AsInSeZn(11-20) slab [No. 160], t_film = 4.2 Å by HISS -> theoretical smallest direct gap 2.947 eV
Co6V7 [No. 166] by MACE-MPA-0 (machine-learned potential) (remark: without LO-TO splitting) -> top optical phonon 298 cm⁻¹
Cd3S3Te2Zn2 [No. 119] by r2SCAN (remark: doubtful) -> hole mass (harmonic mean over directions) 0.311 m_e
AlMg3Pd4 [No. 139], neutral Vac_{Pd}, 32-atom supercell, referenced to the pure elements by r2SCAN -> defect formation energy 1.72 eV
MnPt2Zr [No. 123], neutral Vac_{Zr}, periodic cell with 32 atoms by r2SCAN -> mean outward shift of the defect site's first shell of neighbours -0.068 Å, largest shift of a host atom 0.208 Å
Co2Hf5Pt [No. 69], Au_{Pt}, 1 of 4 replaced by BEEF-vdW (remark: doubtful: it includes the strain energy of another functional's geometry) -> substitution energy 1.42 eV
Al3Fe2Ir(101) slab [No. 123], t_film = 11.0 Å by PBEsol -> surface energy 2.67 J/m²
Co3Ni2Pd(101) slab [No. 123], t_film = 9.8 Å by PET-OMat-S (machine-learned potential) -> surface energy 2.09 J/m²
NbSe2 [P63/mmc], V substituting for Nb (site 1 of 2), 1 in 12 by HSE12s -> net spin moment of the cell 3.12 μB, largest spin moment on one atom 2.286 μB
NO2Zr8(10-10) slab [No. 164], t_film = 17.5 Å by PBEsol -> surface energy 1.59 J/m²
AsBa2GePt6 [No. 166] by MACE-MPA-0 (machine-learned potential) -> energy of formation -0.66 eV per atom
AlCuGa2Sr [No. 119], Ge_{Ga}, 1 of 10 replaced by PBEsol -> density of states within about 0.4 eV of the Fermi level 0.340 states/eV per atom
Sc5Si2Te [No. 69], neutral Te_{Sc} (9-fold site), periodic cell with 32 atoms by LDA -> density of states within about 0.4 eV of the Fermi level 1.110 states/eV per atom
alpha-lithium nitridovanadate, neutral Va_{Li} (next to 5 Li, 4 N and 1 V), periodic cell with 48 atoms by r²SCAN+D3(BJ)-ATM (remark: doubtful: the moment doesn't fit the electron count, so bands are partly filled on this k-mesh) -> net spin moment of the cell 0.852 μB, largest spin moment on one atom 0.207 μB
Cu2In2S3Te [No. 5] by HSE06 -> energy of formation -0.55 eV per atom
SnS2 (stannic sulfide) [No. 166], isolated sheet, 1-layer by PBEsol+D3(BJ) -> hole mass (harmonic mean over directions) 0.448 m_e